Computed values

Calculations on the reaction O-H* + Ru(EtCp)2 → O-Ru(EtCp)* + EtCpH (Ru(EtCp)2 = bis(ethylcyclopentadienyl)ruthenium) at a full inhibitor layer of pivalic acid (bound by tBuCOOH + OH* → C5H9O2* + H2O; 0.7 per nm²) on SiOCH model surface of methylated a-SiO2 (2.8 Si-CH3/nm², 1.4 OH/nm²) (1.45 nm² cell, gas at 10 Pa) with transition-state theory on rev-vdW-DF2//r2SCAN+rVV10 (remark: not checked against measurements; one patch of a glass that a learned potential made; the slab may have a lower form; with estimated vibrations) yield a Arrhenius activation energy of the reaction from the adsorbed state (250 °C) of 2.35 eV, a log10 of the rate constant of the reaction from the adsorbed state in s⁻¹ (250 °C) of -9.5, a log10 of the reverse rate constant in s⁻¹ (250 °C) of 7.3, a Arrhenius activation energy of desorption of the gaseous product (250 °C) of 1.26 eV, a log10 of the rate constant of desorption of the gaseous product in s⁻¹ (250 °C) of 7.1 and a log10 of the reaction probability per collision (250 °C) of -22.6. With transition-state theory on HSE06-D3(BJ)//r2SCAN+rVV10, we obtain for the reaction O-H* + Ru(EtCp)2 → O-Ru(EtCp)* + EtCpH (Ru(EtCp)2 = bis(ethylcyclopentadienyl)ruthenium) at a full inhibitor layer of (dimethylamino)trimethylsilane (bound by SiMe3(NMe2) + H* → SiC3H9* + C2H7N; 2.0 per nm²) on β-Si3N4(0001) with 6.0 OH and 6.0 NH per nm² (1.50 nm² cell, gas at 10 Pa) (remark: not checked against measurements; an unconfirmed saddle; the slab has a lower form; with estimated vibrations) a Arrhenius activation energy of the reaction from the adsorbed state (250 °C) of 3.68 eV, a log10 of the rate constant of the reaction from the adsorbed state in s⁻¹ (250 °C) of -22.3, a log10 of the reverse rate constant in s⁻¹ (250 °C) of 10.6 and a log10 of the reaction probability per collision (250 °C) of -34.9.